Computed values

| formula | space group | theory | density ρ [g/cm^3] | energy relative to the most stable decomposition products [meV atom⁻¹] | cohesive energy of the solid [eV per atom] |
|---|---|---|---|---|---|
| PtTi15O32 | P-4m2 | r2SCAN | 4.30 | 24 | 6.61 |